Relaxed structures from a DFT study of these cases:
- an O vacancy with added N near the interface of amorphous Al2O3 on monolayer WSe2
- an O vacancy near the interface of amorphous Al2O3 on monolayer WSe2

They can include metastable forms and reference structures, such as a clean host or a free molecule. Learned potentials proposed many of the starting structures, and made any amorphous part.

A periodic cell (Al64H8NO99Se32W16, charge -1), relaxed in r2SCAN+rVV10:
220
Lattice="13.1978 0 0 0 11.4296 0 0 0 19.3007" pbc="T T T"
Se 0.555 0.813 1.61
Se 3.829 0.827 1.574
Se 7.14 0.839 1.576
Se 10.44 0.84 1.619
Se 2.175 3.676 1.592
Se 5.488 3.673 1.592
Se 8.781 3.695 1.622
Se 0.52 6.532 1.598
Se 3.831 6.517 1.561
Se 7.142 6.524 1.574
Se 10.43 6.559 1.633
Se 2.179 9.391 1.572
Se 5.482 9.396 1.552
Se 8.79 9.402 1.567
Se 12.084 9.396 1.58
Se 12.066 3.719 1.658
W 5.482 5.588 3.245
W 3.838 8.425 3.219
W 7.129 8.441 3.222
W 5.484 11.303 3.229
W 0.539 2.73 3.278
W 3.83 2.725 3.255
W 7.135 2.727 3.272
W 10.424 2.752 3.294
W 2.187 5.583 3.251
W 8.776 5.596 3.281
W 12.081 5.61 3.3
W 0.534 8.44 3.25
W 10.434 8.465 3.263
W 2.2 11.293 3.254
W 8.764 11.295 3.251
W 12.11 11.286 3.256
Se 0.555 0.817 4.918
Se 3.846 0.817 4.918
Se 7.116 0.813 4.925
Se 10.44 0.8 4.895
Se 2.192 3.686 4.936
Se 5.476 3.686 4.925
Se 0.55 6.542 4.935
Se 3.836 6.536 4.909
Se 7.115 6.559 4.918
Se 10.423 6.572 4.949
Se 2.208 9.374 4.898
Se 5.474 9.39 4.884
Se 8.755 9.386 4.895
Se 12.094 9.395 4.931
Se 8.766 3.692 4.961
Se 12.09 3.693 4.962
H 1.462 8.371 7.237
H 1.556 0 7.317
Al 10.419 0.387 7.499
H 9.575 6.345 7.55
O 7.202 9.015 7.63
O 12.178 0.601 7.721
H 7.547 8.107 7.68
O 9.818 10.126 7.674
O 1.365 10.635 7.84
N 8.814 0.994 7.875
O 1.375 2.09 7.901
O 9.508 5.481 7.964
O 1.399 7.765 7.99
O 4.311 7.575 8.056
O 6.949 6.14 8.158
O 7.092 3.388 8.297
O 11.766 3.357 8.299
O 12.103 6.083 8.299
O 12.186 9.01 8.336
Al 8.075 10.713 8.277
O 4.343 1.909 8.386
Al 5.544 9.213 8.447
Al 12.918 2.139 8.452
O 4.436 4.76 8.488
O 6.309 10.997 8.456
O 4.013 10.232 8.555
Al 5.404 3.317 8.688
Al 12.929 7.467 8.716
Al 12.924 10.625 8.695
Al 11.008 4.82 8.811
Al 7.987 4.934 8.811
Al 5.429 6.427 8.846
Al 4.862 0.305 9.047
Al 2.627 2.023 9.047
Al 8.373 2.299 8.959
Al 2.838 7.406 8.984
Al 10.618 9.502 9.088
Al 2.389 10.265 9.37
O 9.37 3.678 9.491
O 2.321 5.909 9.777
O 5.951 8.123 9.8
O 11.472 10.905 9.833
O 9.903 8.177 9.905
O 2.757 0.492 10.001
Al 3.61 4.678 10.116
O 0.746 10.091 10.088
O 8.504 10.389 10.053
O 13.148 1.717 10.228
O 2.881 8.657 10.249
O 2.482 3.228 10.365
O 7.744 1.667 10.479
O 5.319 3.38 10.503
O 0.087 7.418 10.491
O 10.706 5.477 10.642
O 4.966 5.951 10.602
O 7.65 4.987 10.657
O 5.1 0.627 10.754
Al 1.036 5.984 11.07
Al 8.611 8.9 11.102
Al 11.948 0.668 11.151
Al 9.288 4.397 11.192
Al 8.598 0.251 11.343
O 0.091 4.45 11.252
Al 10.774 7.23 11.288
Al 6.223 1.807 11.449
Al 13.188 9.204 11.42
Al 0.909 2.785 11.48
Al 6.045 4.748 11.547
Al 5.778 7.685 11.463
Al 3.528 0.599 11.687
O 10.237 0.917 11.676
O 11.506 8.801 11.832
O 9.131 7.395 11.964
Al 3.008 8.648 12.008
O 6.97 8.897 12.021
O 10.464 3.449 12.153
Al 11.755 4.694 12.174
O 12.643 10.813 12.312
O 2.071 6.18 12.431
O 3.614 10.348 12.42
O 7.132 0.446 12.479
O 1.872 0.986 12.546
O 9.12 10.038 12.495
O 6.625 3.254 12.601
O 6.474 6.345 12.611
O 4.422 7.793 12.627
O 1.33 8.841 12.58
O 12.562 1.83 12.656
O 11.693 6.428 12.684
O 4.279 1.884 12.814
O 1.81 3.441 13.048
O 4.548 4.755 12.993
O 8.777 5.074 13.144
Al 8.138 6.705 13.146
Al 10.875 9.98 13.111
Al 10.609 1.901 13.232
Al 0.328 0.495 13.489
Al 7.521 9.606 13.574
Al 2.669 5.095 13.681
O 8.755 2.19 13.802
Al 7.946 3.736 13.845
O 12.238 4.257 13.834
Al 5.038 6.46 13.773
Al 2.747 1.948 13.897
Al 5.203 3.181 13.87
O 10.821 0.065 14.079
Al 7.527 0.974 14.087
Al 3.973 10.371 14.144
Al 11.836 7.065 14.3
Al 1.206 8.974 14.309
Al 0.513 3.547 14.361
O 7.97 7.994 14.355
O 11.001 8.677 14.431
O 5.591 9.955 14.645
O 0.525 10.55 14.745
O 6.571 4.282 14.833
O 3.603 6.187 14.805
O 7.963 10.861 14.772
O 3.344 0.45 14.881
O 6.161 1.777 14.891
O 0.97 1.864 14.865
O 3.685 3.207 14.941
O 2.904 9.097 14.868
O 11.016 2.308 14.999
O 1.44 4.912 15.015
O 0.244 7.645 14.969
Al 11.246 4.053 15.335
O 5.893 6.939 15.431
O 11.149 5.943 15.498
Al 10.671 0.644 15.756
O 9.477 4.174 15.975
Al 7.609 7.623 16.092
Al 10.603 8.931 16.166
O 12.844 3.616 16.254
Al 4.439 6.431 16.315
O 9.001 1.19 16.439
Al 5.793 10.137 16.404
Al 6.661 4.69 16.531
Al 8.267 10.907 16.532
O 12.277 0.522 16.573
O 9.45 7.693 16.577
O 9.955 10.464 16.561
Al 0.235 10.577 16.568
Al 3.248 0.523 16.651
Al 6.12 1.757 16.666
Al 0.311 1.859 16.659
Al 3.667 3.49 16.698
Al 0.936 4.826 16.696
Al 9.705 5.919 16.693
Al 3.068 8.964 16.678
Al 0.227 7.81 16.789
O 7.217 9.208 16.817
O 7.806 5.963 16.877
O 12.193 9.071 16.931
Al 9.009 2.813 17.034
O 4.891 4.8 16.976
O 1.385 9.174 17.042
O 4.099 10.391 16.997
O 6.628 0.147 17.072
O 1.544 0.514 17.099
O 4.374 1.878 17.147
O 7.187 3.095 17.236
O 2.082 3.656 17.349
O 3.796 7.598 17.35
O 0.43 6.269 17.481
O 10.551 5.465 18.175
H 11.458 5.791 18.233
O 10.265 2.849 18.26
O 12.841 2.196 18.407
H 11.838 2.382 18.368
H 10.458 3.811 18.416
H 0.046 2.921 18.904

A periodic cell (Al64H8NO99Se32W16, charge +2, net moment 1 μB), relaxed in r2SCAN+rVV10:
220
Lattice="13.1978 0 0 0 11.4296 0 0 0 19.3007" pbc="T T T"
Se 4.165 0.985 1.533
Se 7.483 0.99 1.538
Se 2.523 3.831 1.544
Se 4.168 6.671 1.518
Se 7.488 6.673 1.538
Se 12.418 9.544 1.539
Se 2.52 9.551 1.523
Se 5.828 9.558 1.517
Se 9.128 9.556 1.539
Se 0.886 0.979 1.58
Se 10.776 0.993 1.565
Se 5.829 3.827 1.567
Se 9.106 3.856 1.595
Se 12.408 3.865 1.618
Se 0.863 6.686 1.558
Se 10.778 6.712 1.584
W 2.539 0.019 3.215
W 5.816 0.046 3.195
W 9.127 0.038 3.219
W 12.424 0 3.217
W 0.898 2.909 3.247
W 4.164 2.877 3.225
W 7.477 2.859 3.247
W 2.526 5.726 3.213
W 5.815 5.752 3.211
W 9.142 5.76 3.248
W 0.879 8.602 3.208
W 4.179 8.582 3.173
W 7.471 8.582 3.189
W 10.764 8.614 3.232
W 10.742 2.896 3.253
W 12.416 5.75 3.26
Se 5.811 9.553 4.834
Se 0.88 0.974 4.877
Se 4.181 0.971 4.891
Se 7.468 0.96 4.901
Se 10.774 0.971 4.879
Se 2.537 3.842 4.918
Se 5.814 3.845 4.89
Se 9.105 3.84 4.929
Se 12.424 3.837 4.927
Se 0.889 6.694 4.885
Se 4.172 6.696 4.869
Se 7.459 6.704 4.889
Se 10.775 6.72 4.927
Se 2.552 9.53 4.858
Se 9.093 9.544 4.868
Se 12.431 9.549 4.894
H 1.656 11.133 7.173
H 1.297 8.404 7.343
H 9.493 6.318 7.533
O 12.327 0.556 7.672
N 9.294 1.602 7.726
O 6.845 9.018 7.812
O 1.423 10.435 7.802
O 1.383 2.154 7.895
O 9.372 5.453 7.933
H 7.182 8.088 7.896
O 9.552 10.361 7.855
O 1.216 7.668 7.968
Al 10.596 0.443 8.061
O 4.098 7.421 8.104
O 6.629 0.247 8.204
O 6.779 6.17 8.176
O 11.65 3.247 8.337
O 6.986 3.41 8.298
O 11.934 6.007 8.296
O 12.026 8.982 8.332
O 4.279 1.859 8.372
Al 7.824 10.465 8.408
Al 12.946 2.151 8.454
O 4.301 4.67 8.532
Al 5.15 8.833 8.529
O 4.152 10.263 8.579
Al 12.934 10.551 8.612
Al 5.311 3.257 8.727
Al 12.758 7.389 8.719
Al 10.844 4.727 8.831
Al 7.862 4.972 8.828
Al 5.063 0.34 8.943
Al 5.248 6.243 8.93
Al 8.238 2.344 8.996
Al 2.598 7.295 9.024
Al 2.594 1.955 9.068
Al 10.484 9.465 9.108
Al 2.381 10.241 9.399
O 9.25 3.718 9.528
O 11.283 11.036 9.648
O 2.153 5.806 9.8
O 5.749 7.959 9.889
O 9.692 8.17 9.886
O 2.645 0.436 10.021
O 0.653 10.04 10.034
O 8.239 10.356 10.132
O 13.099 1.682 10.216
Al 3.453 4.597 10.173
O 2.813 8.621 10.208
O 2.411 3.136 10.409
O 7.699 1.633 10.499
O 5.272 3.277 10.526
O 13.194 7.378 10.472
O 5.069 0.548 10.687
O 7.513 4.997 10.666
O 10.589 5.466 10.657
O 4.786 5.812 10.665
Al 0.895 5.927 11.12
Al 11.89 0.693 11.164
Al 9.161 4.406 11.246
Al 8.476 8.877 11.185
O 13.185 4.386 11.262
Al 10.655 7.198 11.296
Al 8.492 0.218 11.422
Al 13.106 9.166 11.399
Al 6.125 1.764 11.471
Al 0.842 2.724 11.506
Al 5.929 4.673 11.593
Al 5.673 7.617 11.568
Al 3.485 0.535 11.659
O 10.165 0.869 11.658
O 11.377 8.818 11.705
O 9.037 7.377 12.006
Al 2.921 8.583 12.009
O 10.365 3.412 12.15
O 6.841 8.855 12.068
Al 11.657 4.652 12.183
O 12.569 10.782 12.245
O 1.978 6.13 12.442
O 3.551 10.278 12.393
O 7.016 0.429 12.507
O 1.805 0.933 12.538
O 9.013 10.033 12.502
O 12.492 1.793 12.641
O 6.555 3.214 12.629
O 1.238 8.79 12.554
O 6.371 6.289 12.653
O 11.635 6.414 12.663
O 4.302 7.718 12.678
O 4.237 1.811 12.788
O 4.461 4.685 13.036
O 1.731 3.391 13.058
O 8.686 5.034 13.129
Al 10.763 9.944 13.091
Al 10.516 1.865 13.236
Al 8.04 6.666 13.182
Al 0.256 0.441 13.479
Al 2.574 5.042 13.704
Al 7.297 9.555 13.664
O 8.676 2.142 13.806
O 12.15 4.222 13.839
Al 4.945 6.378 13.836
Al 2.679 1.885 13.883
Al 5.133 3.12 13.903
Al 7.876 3.696 13.876
O 10.752 0.025 14.056
Al 7.439 0.941 14.116
Al 3.893 10.303 14.13
Al 11.762 7 14.304
Al 1.121 8.907 14.297
Al 0.423 3.488 14.366
O 7.843 7.948 14.385
O 10.923 8.621 14.384
O 5.526 9.88 14.629
O 0.431 10.482 14.715
O 3.504 6.115 14.849
O 7.86 10.822 14.789
O 3.274 0.384 14.86
O 6.075 1.738 14.92
O 0.874 1.797 14.852
O 6.5 4.244 14.859
O 2.821 9.035 14.853
O 10.935 2.259 14.996
O 3.6 3.125 14.951
O 1.344 4.849 15.03
O 0.168 7.577 14.962
Al 11.162 4.001 15.342
O 11.064 5.891 15.508
O 5.792 6.874 15.483
Al 10.585 0.586 15.743
O 9.386 4.125 15.973
Al 7.515 7.564 16.128
Al 10.513 8.874 16.13
O 12.755 3.549 16.266
O 8.921 1.139 16.445
Al 4.334 6.363 16.366
Al 5.711 10.087 16.413
O 9.87 10.407 16.533
Al 0.14 10.505 16.543
Al 8.184 10.86 16.544
O 12.185 0.449 16.562
Al 3.159 0.46 16.631
Al 0.213 1.781 16.64
Al 6.572 4.641 16.562
O 9.361 7.64 16.563
Al 6.027 1.706 16.695
Al 3.571 3.425 16.709
Al 0.843 4.767 16.709
Al 9.617 5.87 16.707
Al 2.975 8.898 16.669
Al 0.135 7.743 16.783
O 7.128 9.158 16.837
O 7.722 5.909 16.924
O 12.099 9.005 16.905
Al 8.919 2.763 17.035
O 4.8 4.729 17.008
O 1.292 9.11 17.03
O 4.014 10.326 16.976
O 6.541 0.095 17.092
O 1.456 0.447 17.08
O 4.276 1.811 17.163
O 7.102 3.042 17.264
O 1.996 3.615 17.381
O 3.682 7.54 17.386
O 0.312 6.205 17.498
O 10.472 5.44 18.204
H 11.398 5.721 18.178
H 11.75 2.31 18.349
O 10.176 2.814 18.267
O 12.748 2.112 18.41
H 10.38 3.779 18.398
H 13.149 2.891 18.822

A periodic cell (Al64H8NO99Se32W16, charge +2, net moment 1 μB), relaxed in r2SCAN+rVV10:
220
Lattice="13.1978 0 0 0 11.4296 0 0 0 19.3007" pbc="T T T"
Se 0.493 0.903 1.625
Se 3.788 0.924 1.577
Se 7.09 0.937 1.603
Se 10.383 0.94 1.62
Se 2.123 3.771 1.612
Se 5.426 3.77 1.599
Se 8.73 3.776 1.62
Se 0.466 6.622 1.589
Se 3.786 6.614 1.554
Se 7.09 6.625 1.587
Se 10.361 6.657 1.631
Se 2.128 9.49 1.591
Se 5.423 9.502 1.551
Se 8.738 9.493 1.584
Se 12.036 9.511 1.583
Se 12.023 3.805 1.656
W 3.799 8.507 3.225
W 7.049 8.553 3.231
W 0.483 2.807 3.292
W 3.778 2.807 3.272
W 7.068 2.846 3.283
W 10.388 2.846 3.301
W 2.142 5.704 3.254
W 5.434 5.685 3.257
W 8.724 5.661 3.288
W 12.005 5.711 3.293
W 0.464 8.513 3.252
W 10.417 8.576 3.273
W 2.164 11.414 3.265
W 5.433 11.394 3.252
W 8.73 11.381 3.266
W 12.023 11.398 3.281
Se 0.501 0.906 4.936
Se 3.798 0.913 4.95
Se 7.077 0.917 4.932
Se 10.37 0.916 4.946
Se 2.137 3.789 4.94
Se 5.417 3.787 4.944
Se 0.486 6.628 4.937
Se 3.786 6.633 4.927
Se 7.068 6.656 4.923
Se 10.366 6.665 4.949
Se 2.155 9.465 4.88
Se 5.417 9.485 4.912
Se 8.708 9.473 4.901
Se 8.717 3.776 4.973
Se 12.039 3.797 4.971
Se 12.05 9.499 4.95
H 1.765 11.108 7.272
H 1.459 8.484 7.427
H 9.637 6.285 7.557
O 12.339 0.525 7.666
O 7.22 8.872 7.651
O 9.817 10.072 7.73
H 7.526 7.948 7.76
O 1.449 2.08 7.859
O 9.544 5.407 7.934
O 1.415 7.65 7.928
O 1.475 10.408 7.871
Al 10.622 0.253 8.027
N 8.92 0.928 8.118
O 6.97 6.1 8.115
O 4.345 7.512 8.053
O 11.742 3.224 8.29
O 7.141 3.331 8.288
O 12.135 5.97 8.285
Al 8.053 10.501 8.296
O 6.325 10.923 8.331
O 4.393 1.829 8.364
Al 13.007 2.101 8.43
O 12.226 8.924 8.363
O 4.488 4.694 8.451
Al 5.535 9.096 8.459
Al 5.44 3.245 8.684
Al 12.971 7.351 8.709
O 4.056 10.124 8.677
Al 13.021 10.542 8.658
Al 11.019 4.723 8.827
Al 8.017 4.926 8.808
Al 5.459 6.357 8.862
Al 2.848 7.29 8.945
Al 4.914 0.227 9.041
Al 2.673 1.944 9.035
Al 8.359 2.332 9.114
Al 10.649 9.33 9.088
O 9.403 3.669 9.537
Al 2.45 10.142 9.529
O 11.368 10.967 9.646
O 2.325 5.781 9.722
O 5.993 8.039 9.814
O 9.812 8.083 9.877
O 2.761 0.428 9.992
Al 3.653 4.577 10.08
O 0.731 10.053 10.109
O 8.454 10.373 10.064
O 13.185 1.661 10.196
O 2.829 8.457 10.29
O 2.519 3.148 10.351
O 7.723 1.628 10.55
O 5.322 3.354 10.492
O 0.115 7.34 10.477
O 7.651 4.973 10.632
O 10.726 5.462 10.644
O 4.933 5.898 10.591
O 5.131 0.586 10.726
Al 1.046 5.89 11.001
Al 8.583 8.886 11.139
Al 11.965 0.688 11.152
Al 9.29 4.428 11.249
O 0.127 4.39 11.254
Al 10.758 7.202 11.292
Al 8.579 0.201 11.413
Al 13.19 9.16 11.438
Al 6.166 1.772 11.522
Al 0.982 2.698 11.492
Al 6.047 4.737 11.546
Al 5.76 7.705 11.496
O 10.243 0.903 11.629
Al 3.553 0.542 11.673
O 11.465 8.827 11.693
O 9.147 7.407 12.008
Al 2.81 8.024 12.039
O 6.948 8.908 12.038
O 10.483 3.444 12.156
Al 11.785 4.68 12.17
O 2.163 6.271 12.342
O 12.633 10.795 12.278
O 3.586 10.351 12.376
O 7.101 0.416 12.532
O 1.861 1.064 12.484
O 9.111 10.059 12.476
O 12.562 1.813 12.622
O 6.636 3.26 12.601
O 6.49 6.335 12.598
O 1.281 8.764 12.604
O 11.732 6.438 12.668
O 4.429 7.742 12.679
O 4.339 1.879 12.775
O 1.861 3.491 13.032
O 4.56 4.749 12.997
O 8.785 5.068 13.11
Al 10.859 9.988 13.077
Al 10.615 1.896 13.222
Al 8.14 6.71 13.171
Al 0.334 0.501 13.473
Al 7.38 9.619 13.631
Al 2.73 5.085 13.676
O 8.769 2.184 13.786
Al 7.959 3.732 13.839
O 12.269 4.259 13.822
Al 5.101 6.428 13.816
Al 2.788 1.941 13.871
Al 5.231 3.182 13.882
O 10.822 0.075 14.053
Al 7.544 0.977 14.118
Al 3.969 10.31 14.054
Al 11.867 7.06 14.296
Al 1.212 8.995 14.325
Al 0.554 3.573 14.35
O 7.935 8.001 14.365
O 11.032 8.681 14.38
O 5.612 9.924 14.603
O 0.53 10.572 14.726
O 3.364 0.426 14.827
O 0.989 1.877 14.826
O 6.596 4.312 14.826
O 3.632 6.179 14.808
O 7.963 10.859 14.792
O 6.182 1.804 14.903
O 3.7 3.202 14.93
O 2.91 9.075 14.867
O 11.037 2.312 14.985
O 1.458 4.961 14.983
O 0.262 7.65 14.981
Al 11.271 4.054 15.321
O 11.176 5.942 15.494
O 5.912 6.917 15.475
Al 10.682 0.65 15.741
O 9.514 4.181 15.988
Al 7.63 7.628 16.113
Al 10.621 8.945 16.123
O 12.883 3.63 16.234
Al 4.438 6.427 16.34
O 9.02 1.204 16.446
Al 5.809 10.148 16.377
Al 6.679 4.715 16.533
O 9.475 7.702 16.55
O 9.974 10.473 16.542
Al 8.284 10.913 16.543
Al 3.265 0.516 16.595
O 12.287 0.537 16.568
Al 0.323 1.867 16.623
Al 0.244 10.591 16.557
Al 6.132 1.769 16.677
Al 3.683 3.49 16.692
Al 0.962 4.864 16.673
Al 9.737 5.93 16.7
Al 3.077 8.965 16.67
Al 0.236 7.826 16.794
O 7.223 9.214 16.829
O 7.841 5.968 16.907
O 12.201 9.089 16.913
Al 9.02 2.828 17.043
O 4.907 4.795 16.985
O 1.394 9.194 17.044
O 4.118 10.389 16.971
O 6.639 0.155 17.072
O 1.562 0.535 17.07
O 4.378 1.874 17.136
O 7.199 3.112 17.244
O 2.108 3.709 17.348
O 3.775 7.59 17.369
O 0.426 6.281 17.494
O 10.6 5.521 18.203
H 11.53 5.788 18.169
O 10.248 2.89 18.308
O 12.864 2.246 18.4
H 11.863 2.424 18.355
H 10.454 3.855 18.429
H 0.07 3.035 18.785

A periodic cell (Al64H8NO99Se32W16, charge +3), relaxed in r2SCAN+rVV10:
220
Lattice="13.1978 0 0 0 11.4296 0 0 0 19.3007" pbc="T T T"
Se 1.094 1.049 1.51
Se 10.967 1.047 1.537
Se 4.378 1.057 1.503
Se 7.679 1.071 1.505
Se 2.715 3.898 1.509
Se 6.032 3.894 1.514
Se 4.385 6.741 1.488
Se 1.076 6.756 1.497
Se 7.687 6.751 1.5
Se 10.974 6.763 1.544
Se 2.715 9.618 1.481
Se 6.03 9.616 1.461
Se 9.34 9.627 1.494
Se 12.622 9.631 1.518
Se 9.323 3.928 1.56
Se 12.615 3.938 1.592
W 4.378 8.668 3.132
W 7.684 8.674 3.148
W 2.734 0.092 3.168
W 6.029 0.075 3.153
W 9.299 0.099 3.178
W 12.654 0.12 3.186
W 1.089 2.935 3.205
W 10.953 2.937 3.218
W 4.365 2.968 3.183
W 7.692 2.967 3.207
W 2.731 5.803 3.172
W 6.033 5.792 3.175
W 9.309 5.827 3.214
W 12.646 5.85 3.218
W 1.08 8.65 3.167
W 10.969 8.658 3.186
Se 4.39 1.04 4.831
Se 10.962 1.021 4.85
Se 4.387 6.768 4.822
Se 2.748 9.603 4.814
Se 6.015 9.614 4.806
Se 9.309 9.611 4.829
Se 12.634 9.625 4.835
Se 1.1 1.038 4.869
Se 7.656 1.042 4.852
Se 2.729 3.909 4.87
Se 6.014 3.908 4.864
Se 9.322 3.912 4.895
Se 12.632 3.91 4.873
Se 1.108 6.766 4.858
Se 7.652 6.786 4.852
Se 10.974 6.777 4.883
H 1.664 10.829 7.051
H 9.378 6.273 7.402
H 1.206 8.294 7.353
O 12.354 0.441 7.668
O 6.767 8.957 7.818
O 1.401 10.274 7.796
O 1.267 2.271 7.931
H 7.088 8.019 7.909
O 9.46 10.432 7.88
O 9.305 5.498 7.962
O 1.134 7.554 7.973
O 6.566 0.218 8.143
Al 10.624 0.345 8.072
N 10.009 2.016 8.084
O 4.033 7.39 8.135
O 6.704 6.168 8.18
O 11.192 2.958 8.286
O 7.066 3.377 8.302
O 11.937 8.849 8.329
O 4.236 1.858 8.351
Al 12.851 2.034 8.443
O 12.005 5.747 8.358
Al 7.709 10.41 8.418
O 4.294 4.618 8.528
Al 5.083 8.796 8.561
O 4.108 10.24 8.598
Al 12.907 10.4 8.588
Al 5.346 3.22 8.703
Al 12.695 7.246 8.736
Al 5.014 0.332 8.923
Al 10.684 4.784 8.94
Al 7.791 5.015 8.878
Al 2.538 1.967 9.043
Al 8.426 2.434 9.031
Al 5.178 6.211 8.952
Al 2.526 7.261 9.044
Al 10.411 9.417 9.115
Al 2.356 10.213 9.406
O 9.213 3.871 9.645
O 11.266 10.94 9.638
O 2.101 5.76 9.804
O 5.694 7.941 9.932
O 9.628 8.152 9.93
O 2.588 0.433 9.989
O 0.62 10.001 10.03
O 8.124 10.308 10.123
O 12.977 1.707 10.192
Al 3.403 4.559 10.15
O 2.762 8.591 10.222
O 7.753 1.59 10.394
O 2.381 3.102 10.427
O 5.319 3.24 10.496
O 13.146 7.326 10.475
O 5.036 0.567 10.668
O 7.439 5.061 10.703
O 10.548 5.53 10.697
O 4.706 5.766 10.672
Al 0.858 5.889 11.134
Al 11.843 0.673 11.169
Al 8.421 8.892 11.237
O 13.128 4.358 11.268
Al 8.503 0.184 11.397
Al 6.179 1.766 11.388
Al 9.086 4.521 11.364
Al 10.609 7.22 11.372
Al 13.077 9.146 11.406
Al 0.79 2.688 11.545
Al 3.447 0.557 11.646
O 10.142 0.933 11.611
Al 5.862 4.661 11.611
Al 5.626 7.635 11.612
O 11.376 8.789 11.742
Al 2.867 8.57 12.025
O 8.982 7.392 12.07
O 6.786 8.878 12.146
O 10.306 3.464 12.179
Al 11.631 4.655 12.226
O 12.533 10.778 12.236
O 7.013 0.47 12.439
O 9.092 10.088 12.386
O 3.49 10.283 12.396
O 1.726 0.951 12.514
O 1.922 6.116 12.463
O 12.448 1.797 12.629
O 6.524 3.205 12.622
O 1.188 8.773 12.57
O 6.306 6.298 12.678
O 11.582 6.403 12.713
O 4.247 7.717 12.709
O 4.144 1.808 12.803
O 4.417 4.665 13.04
O 1.666 3.392 13.084
Al 10.743 9.934 13.098
Al 10.468 1.884 13.222
O 8.609 5.048 13.166
Al 7.964 6.679 13.228
Al 0.185 0.438 13.495
Al 2.51 5.025 13.727
O 8.636 2.138 13.793
Al 7.029 9.468 13.813
Al 2.613 1.881 13.887
Al 5.074 3.084 13.888
Al 7.823 3.683 13.915
O 12.108 4.214 13.87
Al 4.884 6.344 13.858
O 10.724 0.032 14.038
Al 7.401 0.925 14.07
Al 3.781 10.3 14.146
Al 11.697 6.99 14.347
Al 1.042 8.887 14.314
Al 0.372 3.48 14.407
O 7.742 7.926 14.446
O 10.852 8.608 14.402
O 5.4 9.838 14.691
O 0.351 10.466 14.723
O 7.765 10.782 14.739
O 3.186 0.376 14.875
O 6.026 1.706 14.888
O 0.802 1.778 14.86
O 6.428 4.226 14.868
O 3.442 6.1 14.861
O 2.734 9.027 14.878
O 10.88 2.253 14.994
O 3.541 3.118 14.956
O 0.099 7.561 14.995
O 1.292 4.839 15.068
Al 11.1 3.988 15.359
O 10.992 5.873 15.536
O 5.725 6.839 15.52
Al 10.516 0.578 15.725
O 9.295 4.108 15.945
Al 10.428 8.857 16.145
Al 7.437 7.528 16.191
O 12.693 3.532 16.288
O 8.822 1.123 16.378
Al 4.254 6.345 16.388
Al 5.603 10.062 16.491
O 9.78 10.398 16.506
Al 8.096 10.848 16.505
O 12.101 0.433 16.568
Al 3.071 0.455 16.648
Al 6.487 4.625 16.574
O 9.283 7.616 16.592
Al 0.053 10.488 16.558
Al 5.952 1.686 16.664
Al 0.134 1.76 16.654
Al 3.5 3.409 16.716
Al 0.779 4.752 16.746
Al 9.542 5.843 16.725
Al 2.882 8.887 16.695
Al 0.051 7.728 16.818
O 7.041 9.14 16.848
O 12.011 8.989 16.925
Al 8.829 2.735 17.002
O 4.721 4.714 17.029
O 7.65 5.875 16.967
O 3.913 10.319 17.018
O 6.463 0.077 17.083
O 1.369 0.429 17.092
O 1.203 9.097 17.062
O 4.207 1.793 17.155
O 7.021 3.015 17.25
O 1.93 3.592 17.406
O 3.613 7.536 17.4
O 0.234 6.188 17.53
O 10.096 2.76 18.222
O 10.404 5.388 18.207
H 11.33 5.67 18.176
H 11.674 2.261 18.346
O 12.674 2.084 18.423
H 10.307 3.722 18.364
H 13.052 2.881 18.823
